Computed values

bare Mo(110) versus bare amorphous HfO2, initial uptake of MoO2Cl2 with no inhibitor, precursor at 10 Pa
functional: transition-state theory on rev-vdW-DF2//r²SCAN+rVV10 (no better than guessing on published processes)
remark: this method missed its lab check on sticking probabilities; first steps on ideal surfaces, not a film's selectivity; one patch of a glass that a learned potential made; this approach missed its lab check on selectivity; uptake on Mo(110) may be too high; uptake on bare HfO2 may be too high
log10 of the uptake rate on Mo(110) over that on bare HfO2 (250 °C): 0.0
log10 of the uptake rate on Mo(110) over that on bare HfO2 (400 °C): 0.0